Calculated properties

hybrid DFT (HSE06) predicts that a carbon interstitial defect in germanium (Ge) (C_2v configuration in charge state +1, lattice parameters fixed to experiment) has a bond length C-Ge (the shortest at the defect, 64-site cell, one k-point) of 1.848 Å.